We ran PBEsol ΔSCF on r2SCAN+rVV10 geometries on a Hf atom (in C16H41HfN4; bonded to 4 N, and to O of the surface) of reacted Hf(NEt2)4 (turned into C16H41HfN4 (with H from the slab, on O)) on amorphous SiO2 with 4.1 OH per nm² (coverage 0.34 per nm²) (remark: not checked against measurements; one small patch, and a learned potential made the glass; the surface is metastable, as it has a lower form; other products may be lower; less sure for a transition metal in a compound) and found that its core-level Hf 4f7/2 binding-energy shift (relative to Hf bonded to 4 N in gaseous Hf(NEt2)4) is 0.52 eV.
When a Hf atom (in C6H18HfN3; bonded to 3 N, and to 2 N of the surface) of the adsorbed product of the step N-H* + Hf(NMe2)4 → N-Hf(NMe2)3* + HNMe2 on AlN(101̄0) with 1 ML of NH₂ on Al and 1 ML of H on N (1 ML = one per top-layer atom of that element) (1.08 nm⁻² coverage) is calculated with PBEsol ΔSCF on r2SCAN+rVV10 geometries (remark: not checked against measurements; the product may have lower forms; less sure for a transition metal in a compound), the Hf 4f7/2 core-level shift referenced to Hf bound to 4 N in gaseous TDMAH is -1.21 eV.